{"compound": "Ca4Te2SeS", "space_group": "P2/m", "system": "electrons", "method": "r2SCAN with spin–orbit coupling", "Seebeck coefficient at 300 K and a carrier concentration of 1e+18 cm⁻³ [uV/K]": -493, "Seebeck coefficient at 300 K and a carrier concentration of 1e+19 cm⁻³ [uV/K]": -298, "Seebeck coefficient at 300 K and a carrier concentration of 1e+20 cm⁻³ [uV/K]": -125, "Seebeck coefficient at 300 K and a carrier concentration of 1e+21 cm⁻³ [uV/K]": -31}
{"compound": "YFeTeO6", "space_group": "P-31c", "method": "r2SCAN+U", "hull distance [meV atom⁻¹]": 0.0, "crystal density [g/cm3]": 5.46, "formation energy with SOC [eV per atom]": -2.191}
{"compound": "cubic Ru2ZrSi", "space_group": "Fm-3m", "system": "hole carriers", "method": "HSE06 with spin–orbit coupling", "Seebeck coefficient at 900 K and a carrier concentration of 1e+18 cm⁻³ [uV/K]": 423, "Seebeck coefficient at 900 K and a carrier concentration of 1e+19 cm⁻³ [uV/K]": 322, "Seebeck coefficient at 900 K and a carrier concentration of 1e+20 cm⁻³ [uV/K]": 154}
{"compound": "Ca3Cu2O4Br2", "space_group": "I4/mmm", "method": "r2SCAN+rVV10", "pressure coefficient of the highest-frequency mode [cm-1/GPa]": 6.5, "γi of the highest-frequency mode": 0.38, "smallest Gruneisen parameter of phonon modes at 50 cm-1 and above": -0.08, "K0 [GPa]": 36}
{"compound": "orthorhombic SrMg2ZnF8", "space_group": "Cmmm", "method": "HSE06", "ε∞": 2.03, "refractive index": 1.42, "optical birefringence": 0.023, "normal-incidence reflectivity from ε∞": 0.031, "electronic contribution to the polarizability [Å³ per formula unit]": 9.47}
{"compound": "PtSe", "space_group": "P42/mmc", "system": "electrons", "method": "r2SCAN with spin–orbit coupling", "remark": "The undoped crystal's own electrons and holes change the coefficient by 10 μV/K or more up to 10¹⁸ per cm³ at 300 K, up to 10¹⁹ at 600 K and up to 10²⁰ at 900 K, and the second set's often at heavier doping and lower temperature too. Those values, of which some even have their sign reversed, hang on the gap, and on giving electrons and holes the same relaxation time. r2SCAN usually makes a gap too narrow. HSE06 gives these bands a gap of 1.07 eV", "peak τ-scaled power factor σS²/τ at 300 K [×10¹⁰ W/(m K² s)]": 5.7, "peak τ-scaled power factor σS²/τ at 600 K [×10¹⁰ W/(m K² s)]": 20, "peak τ-scaled power factor σS²/τ at 900 K [×10¹⁰ W/(m K² s)]": 41}
{"compound": "beta-VO(PO4)", "method": "r²SCAN", "rms displacement of O along the a axis at 298 K [angstrom]": 0.110, "O rms displacement from equilibrium along b, ⟨u_b²⟩^(1/2), at 298 K [angstrom]": 0.099, "root-mean-square displacement of oxygen along the c axis at 298 K [angstrom]": 0.100}
{"compound": "La3CuO6", "space_group": "P2/m", "system": "at 300 K", "method": "r²SCAN", "κL,a [W m⁻¹ K⁻¹]": 6.4, "κ_lat (b axis) [W m⁻¹ K⁻¹]": 6.3, "lattice thermal conductivity along [001] [W m⁻¹ K⁻¹]": 5.5}